Computed values

Calculations on the Si primary knock-on atom (PKA) in cubic elemental silicon (space group Fd-3m, cubic) (E_PKA = 15.7 eV, single run, coordination 4 Si, 144-atom box, 0 K, recoil angle ≈3° to [211] and 22° to a PKA-to-neighbor bond vector, impact parameter b = 0.9 Å for Si 2.2 Å ahead) with r²SCAN (remark: not checked against measurements) yield a potential energy over the perfect crystal's (at the trajectory's highest frame) of 13.79 eV.